Computed values

With DFT (r2SCAN), we obtain for Sc5Mg4Al (space group P4/mmm) an avg. Bader vol. (Sc) of 17.0 Å3, an avg. Bader vol. (Mg) of 26.2 Å3 and an avg. Bader vol. (Al) of 34.0 Å3.